{"compound": "Ta₅W", "space_group": "C2/m, #12", "system": "vacancy: Ta1", "method": "r2SCAN, with the LDA for the positron", "bulk positron lifetime [ps]": 111, "share of the positron within 2 Å of the missing Ta1 [%]": 84}